ferroelectric orthorhombic (Pca2_1) Hf₀.₅Zr₀.₅O₂(111) sandwiched between short-circuited Pt(111) electrodes (6 cation planes thick, ordered alloy, fcc Pt strained to fit the film, abrupt single-domain model, polarization counted from cubic fluorite, with 1 O added for each outermost cation at its top interface, polarized toward the top interface, at the interface that the polarization points away from) was studied in r²SCAN+rVV10 (remark: not checked against measurements; an electrode reconstructed), where its vertical distance between the outermost film cations and the electrode's surface plane equals 3.01 angstrom, its first-layer buckling of the electrode equals 0.20 angstrom, its Bader charge per unit area of the electrode half nearer the interface equals 0.46 e/nm², its avg. Bader charge, outermost film O equals -1.19 e and its furthest extent of the film's oxygen beyond its last cation layer towards the electrode equals 1.10 angstrom.
Within r²SCAN+rVV10, a shorted TiN/KNbO₃/TiN ferroelectric capacitor (tetragonal P4mm film, all layers (001)-oriented) (16 cation planes thick, ending in NbO2 below and KO above, rock-salt TiN strained to fit the film, started as one domain, polarized away from the top interface, at the interface that the polarization points toward) (remark: not checked against measurements; the electrode is strained by up to 6.0%) is found to have a vertical distance between the outermost film cations and the electrode's surface plane of 2.15 angstrom, a first-layer buckling of the electrode of 0.20 angstrom, a Bader charge per unit area of the electrode half nearer the interface of 2.28 e/nm², an avg. Bader charge, outermost film O of -1.27 e and a furthest extent of the film's oxygen beyond its last cation layer towards the electrode of 0.00 angstrom.
tetragonal (P4mm) PbZr₀.₅Ti₀.₅O₃(001) sandwiched between short-circuited Pd(001) electrodes (17 cation planes thick, ending in (Zr,Ti)O2, ordered alloy, fcc Pd strained to fit the film, abrupt single-domain model, at the interface that the polarization points away from) was studied in r²SCAN+rVV10 (remark: not checked against measurements), where its vertical distance between the outermost film cations and the electrode's surface plane equals 2.38 angstrom, its first-layer buckling of the electrode equals 0.00 angstrom, its Bader charge per unit area of the electrode half nearer the interface equals 1.52 e/nm², its avg. Bader charge, outermost film O equals -1.16 e and its furthest extent of the film's oxygen beyond its last cation layer towards the electrode equals 0.30 angstrom.
Within r²SCAN+rVV10, a wurtzite-type Al₀.₆₇Sc₀.₃₃N(0001) capacitor with Ti-terminated TiN(111) electrodes at zero bias (8 cation planes thick, ordered alloy with zigzag chains of the rarer cation, rock-salt TiN strained to fit the film, abrupt single-domain model, with Nb in place of the metal of the electrode's first plane at its top interface, polarized toward the top interface, at the interface that the polarization points away from) (remark: not checked against measurements; the electrode is strained by up to 5.6%) is found to have a vertical distance between the outermost film cations and the electrode's surface plane of 2.46 angstrom, a first-layer buckling of the electrode of 0.07 angstrom, a Bader charge per unit area of the electrode half nearer the interface of 5.79 e/nm², an avg. Bader charge, outermost film N of -2.18 e and a furthest extent of the film's nitrogen beyond its last cation layer towards the electrode of 0.87 angstrom.
a shorted capacitor of tetragonal (P4mm) KNbO3 (001) between Ni-ended NiAl(001) electrodes (16 cation planes thick, ending in NbO2 below and KO above, CsCl-type NiAl strained to fit the film, abrupt single-domain model, polarized toward the top interface, reached by spontaneous reversal from the opposite polarity, at the interface that the polarization points away from) was studied in r²SCAN+rVV10 (remark: not checked against measurements), where its vertical distance between the outermost film cations and the electrode's surface plane equals 2.01 angstrom, its first-layer buckling of the electrode equals 0.00 angstrom, its Bader charge per unit area of the electrode half nearer the interface equals 1.12 e/nm², its avg. Bader charge, outermost film O equals -1.20 e and its furthest extent of the film's oxygen beyond its last cation layer towards the electrode equals 0.10 angstrom.
a polar o-phase (Pca21) Hf₀.₅Zr₀.₅O₂ (001) layer between two grounded Si-terminated CoSi₂ (001) contacts (8 cation planes thick, ordered alloy, fluorite-type CoSi2 strained to fit the film, abrupt single-domain model, polarization counted from cubic fluorite, with 1/2 O removed and 1/2 F added for each outermost cation at its top interface, polarized toward the top interface, at the interface that the polarization points away from) was studied in r²SCAN+rVV10 (remark: not checked against measurements; the electrode is strained by up to 5.1%), where its vertical distance between the outermost film cations and the electrode's surface plane equals 2.86 angstrom, its first-layer buckling of the electrode equals 0.09 angstrom, its Bader charge per unit area of the electrode half nearer the interface equals 4.13 e/nm², its avg. Bader charge, outermost film O equals -1.50 e and its furthest extent of the film's oxygen beyond its last cation layer towards the electrode equals 1.23 angstrom.
Within r²SCAN+rVV10, a shorted capacitor of polar (Pca21) ZrO2 (001) between W(110) electrodes (8 cation planes thick, bcc W strained to fit the film, abrupt single-domain model, polarization counted from cubic fluorite, with 1 O added for each outermost cation at its top interface, polarized away from the top interface, at the interface that the polarization points away from) (remark: not checked against measurements) is found to have a vertical distance between the outermost film cations and the electrode's surface plane of 3.08 angstrom, a first-layer buckling of the electrode of 0.29 angstrom, a Bader charge per unit area of the electrode half nearer the interface of 9.78 e/nm², an avg. Bader charge, outermost film O of -1.19 e and a furthest extent of the film's oxygen beyond its last cation layer towards the electrode of 1.86 angstrom.
a shorted metal-ferroelectric-metal structure of Pca2_1 HfO₂(111) with Ru(0001) as top and bottom electrodes (6 cation planes thick, hcp Ru strained to fit the film, abrupt single-domain model, polarization counted from cubic fluorite, with 1/2 O removed and 1/2 N added for each outermost cation at its top interface, polarized toward the top interface, at the interface that the polarization points toward) was studied in r²SCAN+rVV10 (remark: not checked against measurements), where its vertical distance between the outermost film cations and the electrode's surface plane equals 2.60 angstrom, its first-layer buckling of the electrode equals 0.15 angstrom, its Bader charge per unit area of the electrode half nearer the interface equals 0.42 e/nm², its avg. Bader charge, outermost film N equals -1.34 e, its avg. Bader charge, outermost film O equals -1.29 e and its furthest extent of the film's nitrogen beyond its last cation layer towards the electrode equals 1.24 angstrom.
Within r²SCAN+rVV10, a shorted capacitor of wurtzite Al0.67Sc0.33N (0001) between Mo(110) electrodes (8 cation planes thick, ordered alloy with zigzag chains of the rarer cation, bcc Mo strained to fit the film, abrupt single-domain model, with 1 N removed and 1 O added for each outermost cation at its top interface, polarized toward the top interface, at the interface that the polarization points toward) (remark: not checked against measurements; the film reconstructed here) is found to have a vertical distance between the outermost film cations and the electrode's surface plane of 2.33 angstrom, a first-layer buckling of the electrode of 0.15 angstrom, a Bader charge per unit area of the electrode half nearer the interface of -5.24 e/nm², an avg. Bader charge, outermost film O of -1.63 e and a furthest extent of the film's oxygen beyond its last cation layer towards the electrode of -0.79 angstrom.
a wurtzite-type AlN(0001) capacitor with Ti-terminated TiN(111) electrodes at zero bias (8 cation planes thick, rock-salt TiN strained to fit the film, abrupt single-domain model, with 1/3 N removed for each outermost cation at its top interface, polarized toward the top interface, at the interface that the polarization points toward) was studied in r²SCAN+rVV10 (remark: not checked against measurements; the film reconstructed here), where its vertical distance between the outermost film cations and the electrode's surface plane equals 2.22 angstrom, its first-layer buckling of the electrode equals 0.01 angstrom, its Bader charge per unit area of the electrode half nearer the interface equals 4.95 e/nm², its avg. Bader charge, outermost film N equals -2.42 e and its furthest extent of the film's nitrogen beyond its last cation layer towards the electrode equals -0.69 angstrom.
ferroelectric t-PbTiO₃(001) (space group P4mm) between O-terminated IrO₂(110) electrodes in short circuit (11 cation planes thick, ending in TiO2, rutile IrO2 strained to fit the film, abrupt single-domain model, at the interface that the polarization points away from) was studied in r²SCAN+rVV10 (remark: not checked against measurements; an electrode reconstructed; the film reconstructed here), where its vertical distance between the outermost film cations and the electrode's surface plane equals 1.89 angstrom, its first-layer buckling of the electrode equals 0.10 angstrom, its Bader charge per unit area of the electrode half nearer the interface equals 0.34 e/nm², its avg. Bader charge, outermost film O equals -1.01 e and its furthest extent of the film's oxygen beyond its last cation layer towards the electrode equals 1.05 angstrom.
Within r²SCAN+rVV10, a shorted capacitor of polar (Pca21) Hf0.5Zr0.5O2 (001) between O-ended IrO2(100) electrodes (8 cation planes thick, ordered alloy, rutile IrO2 strained to fit the film, abrupt single-domain model, polarization counted from cubic fluorite, with 1/2 O removed for each outermost cation at its top interface, polarized toward the top interface, at the interface that the polarization points away from) (remark: not checked against measurements; an electrode reconstructed; the film became distorted at an interface; the film reconstructed here) is found to have a vertical distance between the outermost film cations and the electrode's surface plane of 1.72 angstrom, a first-layer buckling of the electrode of 0.37 angstrom, a Bader charge per unit area of the electrode half nearer the interface of -0.77 e/nm², an avg. Bader charge, outermost film O of -1.09 e and a furthest extent of the film's oxygen beyond its last cation layer towards the electrode of 1.50 angstrom.
Within r²SCAN+rVV10, a shorted capacitor of monoclinic (P21/c) Hf0.5Zr0.5O2 (001) between Ni(001) electrodes (8 cation planes thick, ordered alloy, clamped to the polar phase's lattice, twofold axis a along the polar phase's long axis, fcc Ni strained to fit the film, abrupt single-domain model, at the wider of its two interfaces) (remark: not checked against measurements) is found to have a vertical distance between the outermost film cations and the electrode's surface plane of 2.58 angstrom, a first-layer buckling of the electrode of 0.38 angstrom, a Bader charge per unit area of the electrode half nearer the interface of 0.60 e/nm², a mean magnetic moment in the electrode's first plane of 0.70 μB, an avg. Bader charge, outermost film O of -1.25 e and a furthest extent of the film's oxygen beyond its last cation layer towards the electrode of 1.12 angstrom.
an MFM capacitor at V = 0 (film: Pca21 HfO₂ (001), both electrodes: HfN (111) with N termination) (8 cation planes thick, rock-salt HfN strained to fit the film, abrupt single-domain model, polarization counted from cubic fluorite, at the interface that the polarization points away from) was studied in r²SCAN+rVV10 (remark: not checked against measurements; the electrode is strained by up to 5.8%; an electrode reconstructed; the film reconstructed here), where its vertical distance between the outermost film cations and the electrode's surface plane equals 3.72 angstrom, its first-layer buckling of the electrode equals 2.45 angstrom, its Bader charge per unit area of the electrode half nearer the interface equals 2.57 e/nm², its avg. Bader charge, outermost film O equals -1.30 e and its furthest extent of the film's oxygen beyond its last cation layer towards the electrode equals 1.65 angstrom.
a slab of hexagonal wurtzite AlN(0001) in contact on both sides with the (0001) surface of short-circuited ruthenium electrodes (8 cation planes thick, hcp Ru strained to fit the film, abrupt single-domain model, with 1 N added for each outermost cation at its top interface, polarized toward the top interface, at the interface that the polarization points toward) was studied in r²SCAN+rVV10 (remark: not checked against measurements), where its vertical distance between the outermost film cations and the electrode's surface plane equals 3.02 angstrom, its first-layer buckling of the electrode equals 0.02 angstrom, its Bader charge per unit area of the electrode half nearer the interface equals 6.96 e/nm², its avg. Bader charge, outermost film N equals -1.77 e and its furthest extent of the film's nitrogen beyond its last cation layer towards the electrode equals 1.78 angstrom.
Within r²SCAN+rVV10, ferroelectric orthorhombic (Pca2_1) Hf₀.₅Zr₀.₅O₂(111) sandwiched between short-circuited Rh(111) electrodes (6 cation planes thick, ordered alloy, fcc Rh strained to fit the film, abrupt single-domain model, polarization counted from cubic fluorite, with 1/2 O removed and 1/2 N added for each outermost cation at its top interface, polarized toward the top interface, at the interface that the polarization points away from) (remark: not checked against measurements) is found to have a vertical distance between the outermost film cations and the electrode's surface plane of 2.86 angstrom, a first-layer buckling of the electrode of 0.13 angstrom, a Bader charge per unit area of the electrode half nearer the interface of 0.86 e/nm², an avg. Bader charge, outermost film O of -1.23 e and a furthest extent of the film's oxygen beyond its last cation layer towards the electrode of 0.96 angstrom.
Within r²SCAN+rVV10, ferroelectric orthorhombic (Pca2_1) Hf₀.₅Zr₀.₅O₂(111) sandwiched between short-circuited Ir(111) electrodes (6 cation planes thick, ordered alloy, fcc Ir strained to fit the film, abrupt single-domain model, polarization counted from cubic fluorite, with 1/2 N added for each outermost cation at its top interface, polarized away from the top interface, at the interface that the polarization points toward) (remark: not checked against measurements) is found to have a vertical distance between the outermost film cations and the electrode's surface plane of 2.80 angstrom, a first-layer buckling of the electrode of 0.19 angstrom, a Bader charge per unit area of the electrode half nearer the interface of -1.08 e/nm², an avg. Bader charge, outermost film O of -1.24 e and a furthest extent of the film's oxygen beyond its last cation layer towards the electrode of 0.80 angstrom.
a wurtzite-type Ga₀.₆₇Sc₀.₃₃N(0001) capacitor with C-terminated TiC(111) electrodes at zero bias (8 cation planes thick, ordered alloy with zigzag chains of the rarer cation, rock-salt TiC strained to fit the film, single domain, at the interface that the polarization points away from) was studied in r²SCAN+rVV10 (remark: not checked against measurements; the electrode is strained by up to 6.3%; an electrode reconstructed; an interface reacted), where its vertical distance between the outermost film cations and the electrode's surface plane equals 1.63 angstrom, its first-layer buckling of the electrode equals 0.98 angstrom, its Bader charge per unit area of the electrode half nearer the interface equals 2.83 e/nm², its avg. Bader charge, outermost film N equals -1.51 e and its furthest extent of the film's nitrogen beyond its last cation layer towards the electrode equals 2.14 angstrom.
(001)-oriented monoclinic P21/c Hf₀.₅Zr₀.₅O₂ between two N-ended TiN(111) electrodes, short-circuited (8 cation planes thick, ordered alloy, clamped to the polar phase's lattice, twofold axis a along the polar phase's long axis, rock-salt TiN strained to fit the film, abrupt single-domain model, at the wider of its two interfaces) was studied in r²SCAN+rVV10 (remark: not checked against measurements; an electrode reconstructed; the film reconstructed here), where its vertical distance between the outermost film cations and the electrode's surface plane equals 3.42 angstrom, its first-layer buckling of the electrode equals 0.16 angstrom, its Bader charge per unit area of the electrode half nearer the interface equals -0.23 e/nm², its avg. Bader charge, outermost film O equals -1.27 e and its furthest extent of the film's oxygen beyond its last cation layer towards the electrode equals 1.01 angstrom.
a shorted capacitor of wurtzite Al0.67Sc0.33N (0001) on Mo(110) and under Ru(0001) (8 cation planes thick, ordered alloy with zigzag chains of the rarer cation, bcc Mo and hcp Ru strained to fit the film, abrupt single-domain model, polarized away from the top interface, at the interface that the polarization points away from) was studied in r²SCAN+rVV10 (remark: not checked against measurements), where its vertical distance between the outermost film cations and the electrode's surface plane equals 2.53 angstrom, its first-layer buckling of the electrode equals 0.12 angstrom, its Bader charge per unit area of the electrode half nearer the interface equals 1.94 e/nm², its avg. Bader charge, outermost film N equals -1.93 e and its furthest extent of the film's nitrogen beyond its last cation layer towards the electrode equals 0.67 angstrom.